Computed values

amorphous In-Ga oxide (In:Ga = 1:1), O atom (bonded to 1 In and 2 Ga; 3.10 Å from the defect) at an O vacancy holding one H (charge +1; as H on metal; the missing O was bonded to 2 In and 1 Ga; nearest metals Ga at 1.7 Å, In at 2.2 Å, In at 2.3 Å, In at 3.6 Å and In at 3.7 Å) by HSE06 on r2SCAN geometries (remark: such values missed their lab check; a learned potential made the glass) → ¹⁷O C_Q 3.93 MHz
amorphous ternary oxide containing gallium and zinc in a mole ratio of 1 to 2, O atom (neighbours Ga at 1.83 Å (which has 4 O), Ga at 1.84 Å (4 O), Zn at 2.13 Å (4 O); 3.5 Å from the defect) at an O vacancy (charge +2; the missing O was bonded to 1 Ga and 2 Zn; nearest metals Ga at 1.9 Å, Zn at 2.6 Å, Zn at 3.0 Å, Ga at 3.0 Å and Zn at 3.6 Å) by HSE06 on r2SCAN geometries (remark: such values missed their lab check; a learned potential made the glass) → ¹⁷O C_Q 5.60 MHz, EFG tensor asymmetry 0.64
amorphous ternary oxide containing indium and gallium in a mole ratio of 1 to 5, O atom (bonded to 3 Ga; 3.36 Å from the defect) at interstitial H (charge +1; as a hydroxyl; nearest metals Ga at 2.3 Å, Ga at 2.6 Å, Ga at 2.8 Å, Ga at 2.8 Å and Ga at 2.8 Å) by HSE06 on r2SCAN geometries (remark: such values missed their lab check; a learned potential made the glass; the sign means little, as η is near 1) → ¹⁷O C_Q -3.58 MHz
amorphous In-Zn oxide (In:Zn = 2:1), O atom (bonded to 3 In; 2.79 Å from the defect) at an O vacancy holding one H (charge +1; as H on metal; the missing O was bonded to 3 In and 1 Zn; nearest metals In at 2.1 Å, Zn at 2.4 Å, In at 2.6 Å, In at 2.7 Å and In at 3.0 Å) by r2SCAN (remark: such values missed their lab check; a learned potential made the glass; includes a lasting rearrangement of the glass) → ¹⁷O C_Q 4.06 MHz, EFG tensor asymmetry 0.19
amorphous ternary oxide containing indium and gallium in a mole ratio of 3 to 1, O atom (bonded to 3 In and 1 Ga; 3.64 Å from the defect) at interstitial H (charge -1; as H on metal; nearest metals In at 2.0 Å, In at 2.1 Å, In at 2.1 Å, In at 2.4 Å and In at 4.0 Å) by LAK on r2SCAN geometries (remark: such values missed their lab check; a learned potential made the glass; usually not the lowest form at this charge) → ¹⁷O C_Q -1.88 MHz
amorphous In-Ga-Zn oxide (In:Ga:Zn = 2:1:3), O atom (bonded to 1 In, 1 Ga and 1 Zn at 1.82 to 2.12 Å), defect-free, quenched sample 7 by LAK on r2SCAN geometries (remark: such values missed their lab check; a learned potential made the glass) → ¹⁷O C_Q 5.13 MHz
amorphous In-Ga oxide (In:Ga = 2:1), O atom (bonded to 2 In and 1 Ga at 1.87 to 2.07 Å), defect-free, quenched sample 8 by r2SCAN with semicore states (remark: such values missed their lab check; a learned potential made the glass) → ¹⁷O C_Q 3.96 MHz
amorphous In-Ga-Zn oxide (In:Ga:Zn = 1:4:1), O atom (bonded to 2 Ga and 1 Zn; 2.91 Å from the defect) at an O vacancy holding two H (charge 0; as two H on metals; the missing O was bonded to 3 Ga; nearest metals Ga at 2.1 Å, Ga at 2.3 Å, Ga at 2.9 Å, Zn at 3.0 Å and Ga at 3.2 Å) by LAK on r2SCAN geometries (remark: such values missed their lab check; a learned potential made the glass; includes a lasting rearrangement of the glass) → ¹⁷O C_Q 4.22 MHz
amorphous In-Ga-Zn oxide (In:Ga:Zn = 5:1:3), O atom (bonded to 4 In; 2.73 Å from the defect) at an O vacancy holding one H (charge -1; as H on metal; the missing O was bonded to 3 In and 1 Zn; nearest metals In at 1.6 Å, In at 2.0 Å, Zn at 2.1 Å, In at 2.7 Å and In at 3.4 Å) by HSE06 on r2SCAN geometries (remark: such values missed their lab check; a learned potential made the glass; it may ionize in a larger cell; metals trap two of the electrons, and in HSE06 such forms are almost never as stable as charge +1) → ¹⁷O C_Q 1.34 MHz
amorphous ternary oxide containing indium and gallium in a mole ratio of 1 to 2, O atom (bonded to 2 In and 1 Ga at 1.95 to 2.23 Å), non-defective cell, melt-quench realization 5 by LAK on r2SCAN geometries (remark: such values missed their lab check; a learned potential made the glass) → ¹⁷O C_Q 3.65 MHz
a-In–Ga–Zn–O with cation ratio In:Ga:Zn = 4:1:1, O atom (bonded to 2 In, 1 Ga and 1 Zn at 1.84 to 2.19 Å), non-defective cell, melt-quench realization 5 by LAK on r2SCAN geometries (remark: such values missed their lab check; a learned potential made the glass; the sign means little, as η is near 1) → ¹⁷O C_Q -2.32 MHz
amorphous InGaZnO4, O atom (bonded to 3 In and 1 Zn; 2.70 Å from the defect) at an O vacancy holding one H (charge -1; as H on metal; the missing O was bonded to 2 Ga and 1 Zn; nearest metals Ga at 1.5 Å, Ga at 1.5 Å, Zn at 2.0 Å, Zn at 3.8 Å and In at 3.8 Å) by LAK on r2SCAN geometries (remark: such values missed their lab check; a learned potential made the glass; metals trap two of the electrons, and in HSE06 such forms are almost never as stable as charge +1) → ¹⁷O C_Q -2.21 MHz
am-Ga2O3, O atom (bonded to 3 Ga; 2.46 Å from the defect) at an O vacancy (charge +2; the missing O was bonded to 4 Ga; nearest metals Ga at 2.1 Å, Ga at 2.2 Å, Ga at 2.3 Å, Ga at 2.5 Å and Ga at 3.4 Å) by r2SCAN (remark: such values missed their lab check; a learned potential made the glass) → ¹⁷O C_Q 5.66 MHz, EFG tensor asymmetry 0.87
amorphous In-Ga-Zn oxide (In:Ga:Zn = 2:3:1), O atom (bonded to 1 In, 1 Ga and 1 Zn at 1.84 to 2.09 Å), defect-free, quenched sample 8 by r2SCAN with semicore states (remark: such values missed their lab check; a learned potential made the glass) → ¹⁷O C_Q 4.86 MHz
amorphous ternary oxide containing indium and zinc in a mole ratio of 1 to 2, O atom (bonded to 2 In and 2 Zn; 3.24 Å from the defect) at an O vacancy holding one H (charge +1; as H on metal; the missing O was bonded to 4 Zn; nearest metals Zn at 1.9 Å, Zn at 1.9 Å, Zn at 2.0 Å, Zn at 2.5 Å and Zn at 3.5 Å) by LAK on r2SCAN geometries (remark: such values missed their lab check; a learned potential made the glass; the sign means little, as η is near 1) → ¹⁷O C_Q 1.67 MHz
amorphous Ga-Zn oxide (Ga:Zn = 2:1), O atom (bonded to 3 Ga; 3.20 Å from the defect) at interstitial H (charge +1; as a hydroxyl; nearest metals Ga at 2.3 Å, Ga at 2.5 Å, Ga at 2.5 Å, Ga at 2.7 Å and Zn at 2.8 Å) by r2SCAN (remark: such values missed their lab check; a learned potential made the glass; includes a lasting rearrangement of the glass) → ¹⁷O C_Q 6.43 MHz, EFG tensor asymmetry 0.36